Calculations on trigonal Eu2AlH6Cl [P-3m1] with r2SCAN+U, with Eu²⁺ and U = 5 eV yield a position of the lowest empty 4f level by r2SCAN+U of 9.3 eV and a position of the highest filled 4f level by r2SCAN+U of -1.1 eV. With r2SCAN+U, with Eu²⁺ and U = 5 eV, we obtain for EuSi2O2N2 [Cmc21] a position of the lowest empty 4f level by r2SCAN+U of 11.8 eV and a position of the highest filled 4f level by r2SCAN+U of 1.2 eV. With r2SCAN+U, with Eu²⁺ and U = 5 eV, we obtain for Eu4PBr5 [C2/m] a position of the lowest empty 4f level by r2SCAN+U of 9.3 eV and a position of the highest filled 4f level by r2SCAN+U of -0.9 eV. Calculations on rhombohedral Eu3SnTeI6 [R3m] with r2SCAN+U, with Eu²⁺ and U = 5 eV yield a position of the lowest empty 4f level by r2SCAN+U of 9.7 eV and a position of the highest filled 4f level by r2SCAN+U of -0.7 eV. With r2SCAN+U, with Eu²⁺ and U = 5 eV, we obtain for Li2Eu2Be3F12 [P213] a position of the lowest empty 4f level by r2SCAN+U of 14.0 eV and a position of the highest filled 4f level by r2SCAN+U of 3.1 eV. With r2SCAN+U, with Eu²⁺ and U = 5 eV, we obtain for monoclinic EuPO3F [P21/m] a position of the lowest empty 4f level by r2SCAN+U of 13.3 eV and a position of the highest filled 4f level by r2SCAN+U of 2.3 eV. With r2SCAN+U, with Eu²⁺ and U = 5 eV, we obtain for tetragonal SrEu4O5 [I4/m] a position of the lowest empty 4f level by r2SCAN+U of 12.6 eV and a position of the highest filled 4f level by r2SCAN+U of 2.3 eV. Calculations on rhombohedral EuSn(BO3)2 [R-3] with r2SCAN+U, with Eu²⁺ and U = 5 eV yield a position of the lowest empty 4f level by r2SCAN+U of 13.4 eV and a position of the highest filled 4f level by r2SCAN+U of 2.7 eV. Calculations on tetragonal EuYBrF4 [I4/mmm] with r2SCAN+U, with Eu²⁺ and U = 5 eV yield a position of the lowest empty 4f level by r2SCAN+U of 12.7 eV and a position of the highest filled 4f level by r2SCAN+U of 2.1 eV. With r2SCAN+U, with Eu²⁺ and U = 5 eV, we obtain for EuCO3 [P21/m] a position of the lowest empty 4f level by r2SCAN+U of 12.9 eV and a position of the highest filled 4f level by r2SCAN+U of 2.2 eV. Calculations on monoclinic SrCaEuO3 [C2/c] with r2SCAN+U, with Eu²⁺ and U = 5 eV yield a position of the lowest empty 4f level by r2SCAN+U of 12.8 eV and a position of the highest filled 4f level by r2SCAN+U of 2.3 eV. Calculations on Eu2H3Br [P-3m1] with r2SCAN+U, with Eu²⁺ and U = 5 eV yield a position of the lowest empty 4f level by r2SCAN+U of 8.4 eV and a position of the highest filled 4f level by r2SCAN+U of -2.0 eV. Calculations on orthorhombic EuMgH4 [Cmc21] with r2SCAN+U, with Eu²⁺ and U = 5 eV yield a position of the lowest empty 4f level by r2SCAN+U of 9.5 eV and a position of the highest filled 4f level by r2SCAN+U of -0.8 eV. Calculations on rhombohedral SrEu(CO3)2 [R-3] with r2SCAN+U, with Eu²⁺ and U = 5 eV yield a position of the lowest empty 4f level by r2SCAN+U of 12.8 eV and a position of the highest filled 4f level by r2SCAN+U of 2.2 eV. Calculations on CaEuS2 [R-3m] with r2SCAN+U, with Eu²⁺ and U = 5 eV yield a position of the lowest empty 4f level by r2SCAN+U of 11.0 eV and a position of the highest filled 4f level by r2SCAN+U of 0.9 eV. Calculations on tetragonal Eu2SeF2 [I4/mmm] with r2SCAN+U, with Eu²⁺ and U = 5 eV yield a position of the lowest empty 4f level by r2SCAN+U of 11.1 eV and a position of the highest filled 4f level by r2SCAN+U of 0.4 eV.